a mean-field microkinetic model on r2SCAN+rVV10//rev-vdW-DF2 (worse than guessing on published processes) predicts that the Co(Me-amd)2 + NH3 thermal ALD process for Co on Co(0001) (doses: 10 Pa for 2 s then 100 Pa for 10 s, with 5 s purges, Me-amd: N,N'-dimethylacetamidinate) (remark: this model missed its lab check; the model has no sink for the precursor's carbon, so any that stays limits growth; the precursor may be bound too weakly, as this method favours another spin; saturation is unsure, as dense layers rebuild the surface; no growth of Co, with solid C favoured; that may be false, as this functional puts deposition too far uphill) has a net growth per cycle (GPC) of Co at 200 °C of 0.00 atoms/nm².
a mean-field microkinetic model on rev-vdW-DF2 (worse than guessing on published processes) gives CoSi2 thermal ALD (Co(iPrNC(Me)NiPr)2 pulse, then SiH3Cl pulse) on the Co/Si-terminated (110) face of CoSi2 (doses: 10 Pa for 2 s then 100 Pa for 10 s, with 5 s purges, iPr-amd: N,N'-diisopropylacetamidinate) (remark: this model missed its lab check; the precursor already loosens a ligand as it lands; the model has no sink for the precursor's carbon, so any that stays limits growth; saturation is unsure, as dense layers rebuild the surface; no growth of CoSi2, with solid Si3N4 favoured; that may be false, as this functional puts deposition too far uphill) a net growth per cycle (GPC) of Co at 300 °C of 0.00 atoms/nm² and a net growth per cycle (GPC) of Si at 300 °C of 0.00 atoms/nm².
a mean-field microkinetic model on optB88-vdW//rev-vdW-DF2 (worse than guessing on published processes) gives thermal ALD of CoSi on Co/Si-terminated CoSi(100) from Co(iPr-amd)2, then SiHCl3, then H2 (doses: 10 Pa for 2 s then 100 Pa for 10 s then 100 Pa for 10 s, with 5 s purges, iPr-amd: N,N'-diisopropylacetamidinate) (remark: this model missed its lab check; growth from the precursor alone may be false; the precursor already loosens a ligand as it lands; the model has no sink for the precursor's carbon, so any that stays limits growth; some by-products' volatility is assumed; self-limited growth, off the film's composition) a net growth per cycle (GPC) of Co at 300 °C of 5.0 atoms/nm² and a net growth per cycle (GPC) of Si at 300 °C of 1.7 atoms/nm².